Calculated properties

- copper metaborate CuB2O4: r²SCAN mean Bader basin volume (Cu) 12.0 Å³, mean Bader basin volume (B) 1.1 Å³, mean Bader basin volume (O) 11.7 Å³
- IrSb2 in P21/c: r²SCAN bulk over shear modulus 1.56, longitudinal sound speed 4.71 km/s, transverse sound speed 2.77 km/s, mean sound speed 3.07 km/s, Debye temperature 324 K, minimum lattice thermal conductivity 0.72 W/(m K)
- SnMoTi2 in Cmcm: r²SCAN permittivity at 633 nm (ε1) 11, permittivity at 633 nm (ε2) 25
- GaTiSc2N in P4/mmm: r²SCAN plasma frequency 2.84 eV, rms Fermi velocity 3.49 ×10⁵ m/s, resistivity times mean free path 21.6 ×10⁻¹⁶ Ω m², lowest plasma frequency 2.62 eV, highest plasma frequency 3.24 eV, resistivity times mean free path along best axis 17.2 ×10⁻¹⁶ Ω m²
- Co2La2Si2C in C2/m: r²SCAN bulk modulus 94 GPa
- Li3Y3PaS8 in R-3m: r²SCAN volume 22.3 Å³/atom
- Er2Mg3Ru in P4/mmm: r²SCAN colour CIELAB (L*) 85, colour CIELAB (a*) 1, colour CIELAB (b*) 1, colour CIELAB (C*) 2
- Mg3Zr in P4/nmm: r²SCAN plasma frequency 4.80 eV, rms Fermi velocity 6.01 ×10⁵ m/s, resistivity times mean free path 15.3 ×10⁻¹⁶ Ω m², lowest plasma frequency 3.55 eV, highest plasma frequency 5.31 eV, resistivity times mean free path along best axis 13.0 ×10⁻¹⁶ Ω m²